First-principles data

PBEsol predicts that Sc2CoRh3Sn2 (Fmmm) has an average volume per atom of 15.8 Å3/atom.
rVV10 predicts that C14H24CoN2O15As4 (C2/c) (remark: without LO-TO splitting) has a top zone-centre optical mode of 3379 cm^-1.